Task: estimate the ωB97M-V//ωB97X-D3(BJ) result for the gas-phase dissociation GaMe⁺ → Ga + CH3⁺ (remark: not checked against measurements).
Answer: ΔE of dissociation at 0 K 4.59 eV

Task: estimate the LC-ωPBE-D3(BJ)/SMD//B3LYP-D4 with no outer waters result for the aqueous conversion of [Ru(C3H10N2)(H2O)4]³⁺ (octahedral, doublet, ligand bound by 2 amine N) to [Ru(C3H11N2)(OH)(H2O)4]³⁺ (octahedral, doublet, ligand bound by 1 amine N, protonated at amine N) (balanced by liquid water; ligand, in any protonation state: 1,3-diaminopropane) (remark: not checked against measurements).
Answer: ΔG° at 25 °C 38.0 kJ mol⁻¹

Q: What does r2SCAN with a full core hole give for an O atom (neighbours Ga at 1.88 Å (which has 4 O), In at 2.06 Å (6 O), In at 2.10 Å (5 O)) in indium gallium oxide (amorphous, 3 In per 1 Ga) (defect-free, quenched sample 4, 1 eV broadening, energy scale calibrated to ZnO's measured peak) (remark: not checked against measurements; a learned potential made the glass)?
A: The O K-edge absorption cross section at the 1st of 2 peaks is 1.04 Mb and the maximum cross-section σ_max of O K-edge absorption peak 2 of 2 is 0.83 Mb.

Task: estimate the DD-r2SCAN result for Ag on Ga's site in beta-Ga2O3 (space group C2/m) (on the Ga site with 6 O neighbours at a mean 2.00 Å, net spin 1 μB at charge +1 and 2 μB at charge 0).
Answer: (+/0) charge transition level above the VBM 1.46 eV and (+/0) charge transition level below the CBM 4.08 eV

Task: estimate the r2SCAN result for tungsten disilicide (space group I4/mmm) (C11b structure, in biaxial tension in (001), equal strains in the plane, free along its normal) (remark: past the first instability in r2SCAN).
Answer: in-plane normal stress σ_[100] at σ_max (+ for tension) 38.6 GPa, in-plane normal stress component orthogonal to [100] at the stress maximum (positive if tensile) 38.6 GPa, shortest Si–Si bond length at peak stress among bonds present in the unstrained crystal 2.44 Å, length of the longest original Si–Si bond at the stress maximum 2.94 Å, d_min(W–Si) at peak stress (neighbor pairs of the unstrained lattice) 2.53 Å and largest separation of initially neighbouring tungsten and silicon atoms at the highest stress reached 2.90 Å

Task: estimate the optB88-vdW//r2SCAN+rVV10 result for the reaction N-H* + MoOF4 → N-MoF4(OH)* on amorphous Si3N4 with 4.3×10¹⁴ cm⁻² NH2 and 4.3×10¹⁴ cm⁻² NH (1.16 nm² cell) (remark: r2SCAN+rVV10 missed its lab check on barriers; a higher saddle may lie on the way; an electron probably moves on adsorption; its edge-sharing tetrahedra may be unusually reactive; one patch of a glass that a learned potential made; the saddle may be that of another motion; the slab has a lower form).
Answer: barrier height measured from the adsorbed state 1.24 eV

Q: What does PBE0-D3(BJ)//ωB97X-D3(BJ) give for the gas-phase reaction of IrF6 with HN(CH3)2 to form Ir(N(CH3)2)F5 by proton transfer and HF elimination (remark: the same calculation in ωB97M-V missed its lab check on transition metals' reaction enthalpies; spin-contaminated; strong spin-orbit coupling is left out)?
A: The ΔH_rxn at 298 K is -175.1 kJ mol⁻¹.

Task: estimate the transition-state theory on r2SCAN+rVV10 result for the reaction [C5H7O2]* + HfCp2Cl2 → Cl* + [C5H7O2]Hf(C5H5)2Cl* (HfCp2Cl2 = dichlorobis(cyclopentadienyl)hafnium) at a full inhibitor layer of acetylacetone (enol) (bound by Hacac → C5H7O2* + ½ H2; 2.7 per nm²) on Cu (111), bare (1.48 nm² cell, gas at 10 Pa) (remark: not checked against measurements; a higher saddle may lie on the way; an unconfirmed saddle; with estimated vibrations).
Answer: E_a(from adsorbed state, 250 °C) in the Arrhenius rate law 0.80 eV, base-10 logarithm of the Arrhenius A factor for reaction from the adsorbed precursor state in s⁻¹ at 250 °C 12.6, log10[k(250 °C)/s⁻¹] for the adsorbed precursor state reacting 4.9 and log10(r_fwd / s⁻¹) per site at 250 °C, reverse reaction neglected -1.7

Task: estimate the r2SCAN-D4/SMD//B3LYP-D4 result for the aqueous cleavage of the Si-Si bond of Si(OH)3-SiH3 (a cluster model of silicon) by F⁻ (6 further explicit waters, etchant at 1 mol/L, associative path) (remark: this method missed its lab check).
Answer: G_rel of the reactant complex (RC) at 25 °C, with the infinitely separated reactants set to zero -5.1 kJ mol⁻¹, G_rel of the 1st TS (forming Si–F bond, 25 °C, zero at separated reactants) 27.1 kJ mol⁻¹, relative free energy ΔG of the adduct IM1 at 25 °C (separated reactants taken as zero) 16.9 kJ mol⁻¹, Gibbs energy change from the separated reactants to transition state 2 (Si–Si bond scission) at 25 °C 43.9 kJ mol⁻¹, G(INT2) − G(separated reactants) at 25 °C (bond broken, new group on the center) 7.8 kJ mol⁻¹ and Gibbs free energy of TS3 (H transfer) relative to the separated reactants at 25 °C 1.8 kJ mol⁻¹

Task: estimate the r2SCAN result for Y6Pt13Al4 (space group Im-3m) (r2SCAN structure).
Answer: specific Sharvin conductance, (001) plane 0.257 ×10¹⁵ S/m², specific Sharvin conductance, (110) plane 0.255 ×10¹⁵ S/m² and specific Sharvin conductance, (111) plane 0.257 ×10¹⁵ S/m²

Q: What does rev-vdW-DF2 give for the CH3CH2CH3 adsorbate on the Al/Sc-terminated Al3Sc(111) facet?
A: The d(C–C) in the adsorbate is 1.53 Å.

Task: estimate the r2SCAN result for monoclinic β-Ga2O3 (C2/m) with 1.11% of the O atoms replaced by Cl (6.3×10²⁰ cm⁻³) (periodic array of neutral dopants, site beside 3 Ga (1 of them tetrahedral), at the undoped r2SCAN lattice, no spin-orbit coupling) (remark: not checked against measurements).
Answer: Fermi energy above the conduction band edge for jellium doping of the pure host to the same electron density 0.840 eV

Q: What does rev-vdW-DF2//r2SCAN+rVV10 give for the reaction Hf(NH3)* + NH3(g) → Hf(NH3)2* at a top Hf atom (originally bonded to 6 F) on HfF4 in amorphous form (1.39 nm² cell) (remark: not checked against measurements; one site of one small amorphous model)?
A: The ligand uptake energy (negative = exothermic) is -1.01 eV.

Q: What does RPBE + defect scattering theory give for substitutional antimony in aluminum (space group Fm-3m)?
A: The specific residual resistivity (dilute limit) is 0.994 μΩ cm per at.%.

Q: What does HISS give for the vacancy–magnesium complex (V_C–Mg_Si) in 4H-silicon carbide (space group P63mc) (on the hexagonal site of C and the quasi-cubic site of Si, net spin 1 μB at charge -1 and 0 μB at charge -2, in a metastable form at charge -1) (remark: this method missed its lab check)?
A: The (-/2-) charge transition level above the VBM is 3.25 eV and the (-/2-) charge transition level below the CBM is 0.43 eV.

Q: What does a collision-limit estimate on r2SCAN-D4//PBE0-D3(BJ) give for the gas-phase reaction Hf(NCO)(NMe2)3 → Hf(NMe2)3 + NCO (remark: not checked against measurements)?
A: The log₁₀ of the upper-bound high-pressure-limit rate coefficient in s⁻¹ at 200 °C is -40.2, the log₁₀ of the upper-bound high-pressure-limit rate coefficient in s⁻¹ at 300 °C is -29.9 and the log₁₀ of the upper-bound high-pressure-limit rate coefficient in s⁻¹ at 400 °C is -22.7.